Computed values

At the r2SCAN level, a neutral K monovacancy in KTaO3 (potassium tantalate) [R-3] (40-atom cell, from the pure elements) shows an E_form of 5.2 eV.

According to r2SCAN, a neutral In-on-Y antisite in Y3PdIn5 [P31m] (27-atom cell, from the pure elements) has an E_form of 2.3 eV.

At the WC level, a neutral Sc antisite on the Se site (next to 1 Ca and 5 Sc) in CaScSe2 [P4/nmm] (32-atom cell, from the pure elements) (remark: doubtful: it includes the strain energy of another functional's geometry) shows an E_form of 6.5 eV.

At the HSE06+D3(BJ) level, a neutral S antisite on the Se site (next to 3 Mo) in WMo3S4Se4 [P-6m2] (36-atom cell, from the pure elements) (remark: doubtful: it includes the strain energy of another functional's geometry) shows an E_form of -0.4 eV.

At the rVV10 level, a neutral Mo monovacancy (site 3 of 3) in TiMo3S6Te2 [P1] (24-atom cell, from the pure elements) (remark: doubtful: it relaxed to a cell whose proportions differ from the given one's by over 8%) shows an E_form of 5.5 eV.

According to HSE06, a neutral In monovacancy in Ba2In2O5 (barium indate) [C2/c] (36-atom cell, from the pure elements) (remark: doubtful: it includes the strain energy of another functional's geometry) has an E_form of 6.9 eV.

At the HSE06 level, a neutral C monovacancy in La3TlC [Pm-3m] (35-atom cell, from the pure elements) (remark: doubtful: it includes the strain energy of another functional's geometry) shows an E_form of -0.2 eV.

According to HSE06, a neutral Ge monovacancy (site 2 of 2) in Ge3Si5 [P-4m2] (32-atom cell, Ge-rich) (remark: doubtful: it includes the strain energy of another functional's geometry) has an E_form of 4.1 eV.

At the r²SCAN+rVV10 level, a neutral O vacancy (site 7 of 9) in TiNbO4 [Cm] (36-atom cell, from the pure elements) (remark: doubtful: it includes the strain energy of another functional's geometry) shows an E_form of 6.3 eV.

According to PBEsol, a neutral Rh antisite on the Zr site in ZrMnRh2 [Fm-3m] (32-atom cell, from the pure elements) has an E_form of 2.5 eV.

According to HSE06, a neutral In monovacancy in Ca3Mg3In2 [P-62m] (24-atom cell, from the pure elements) (remark: doubtful: it includes the strain energy of another functional's geometry) has an E_form of 1.2 eV.

At the rev-vdW-DF2 level, a neutral Se monovacancy in scheelite-type calcium selenate (24-atom cell, from the pure elements) (remark: doubtful: it includes the strain energy of another functional's geometry) shows an E_form of 6.1 eV.

According to PBEsol, a neutral Pd monovacancy in Rh4PdAl5 [P4/mmm] (40-atom cell, from the pure elements) has an E_form of 1.8 eV.

According to PET-OMat-S+D3(BJ) (machine-learned potential), a neutral Ga monovacancy (next to 1 Ga and 3 Se) in InGa3Se3S [R3m] (32-atom cell, from the pure elements) has an E_form of 2.7 eV.

According to HSE06, a neutral O monovacancy (next to 1 Ta and 1 Ti) in MgTiTa2O8 [C2] (24-atom cell, from the pure elements) (remark: doubtful: it includes the strain energy of another functional's geometry) has an E_form of 5.3 eV.

According to PBEsol, a neutral Au monovacancy (site 4 of 4) in Au4In3Sb3 [P3m1] (30-atom cell, from the pure elements) has an E_form of 0.5 eV.

According to PET-OMAD-S (machine-learned potential), a neutral Pd-on-Sc antisite (site 2 of 2) in Sc3Pd12Sb [P4/mmm] (32-atom cell, from the pure elements) has an E_form of 3.3 eV.

According to PBEsol, a neutral Ti vacancy in SrCaTi2O6 [I-42m] (40-atom cell, from the pure elements) has an E_form of 15.5 eV.

At the HSE06+D3(BJ) level, a neutral Hf vacancy in HfSnTe4 [Cmc21] (36-atom cell, from the pure elements) (remark: doubtful: it includes the strain energy of another functional's geometry) shows an E_form of 5.2 eV.

At the PBEsol level, a neutral native Ge interstitial in CaPt4Ge2 [P42/mnm] (28-atom cell, from the pure elements) shows an E_form of 2.1 eV.

At the r2SCAN level, a neutral Ir antisite on the Bi site in IrBiO4 [P-1] (36-atom cell, from the pure elements) shows an E_form of 3.0 eV.

At the PBEsol level, a neutral Cu monovacancy (16-fold site) in Cu5Sn [F-43m] (24-atom cell, Cu-rich) shows an E_form of 0.6 eV.

According to LDA, a neutral Ba monovacancy in BaMgAl2Si [Imm2] (25-atom cell, from the pure elements) (remark: doubtful: it includes the strain energy of another functional's geometry) has an E_form of 3.4 eV.

At the r²SCAN+rVV10 level, a neutral Te monovacancy (site 2 of 2) in La4Te3S [R-3m] (32-atom cell, from the pure elements) shows an E_form of 4.4 eV.